Crystal & Symmetry & System & Method & Result \\
\hline
monoclinic Ga7AlN5As3 & Cm, monoclinic & - & DFT (LDA) & density of states within about 0.4 eV of the Fermi level 0.097 states/eV per atom \\
trigonal Ti3Se5Te & P31m, trigonal & - & HSE06+D3(BJ) & density of states within about 0.4 eV of the Fermi level 0.194 states/eV per atom \\
orthorhombic La4As2TeS & Imma, orthorhombic & neutral lanthanum monovacancy (next to 3 As, 1 S and 2 Te), calculated in a cell of 32 atoms & r2SCAN+SOC & density of states within about 0.4 eV of the Fermi level 0.321 states/eV per atom \\
hexagonal Y2NiGe3 & P6/mmm, hexagonal & platinum on the nickel site, sublattice concentration 1/4 & DFT (r2SCAN) & density of states within about 0.4 eV of the Fermi level 0.342 states/eV per atom \\
rhombohedral CaNi4O8 & R-3m, rhombohedral & gold on the nickel site (site 1 of 2), sublattice concentration 1/8 & DFT (r2SCAN) & density of states within about 0.4 eV of the Fermi level 0.225 states/eV per atom; spin polarisation near the Fermi level 31.68 %; net spin moment of the cell 4.975 μB; largest spin moment on one atom 1.646 μB \\
Lu5Si3O & Fmmm & - & r2SCAN+D4 & density of states within about 0.4 eV of the Fermi level 0.560 states/eV per atom \\
tetragonal LaFeCN & P4/nmm, tetragonal & manganese on the iron site, sublattice concentration 1/8 & DFT-PBEsol & density of states within about 0.4 eV of the Fermi level 0.421 states/eV per atom; spin polarisation near the Fermi level -15.57 %; net spin moment of the cell 2.27 μB; largest spin moment on one atom 0.872 μB \\
HfZrSbAs & P-3m1 & P substituting for As (next to 6 Zr), 1 in 8 & DFT (LDA) & density of states within about 0.4 eV of the Fermi level 0.314 states/eV per atom \\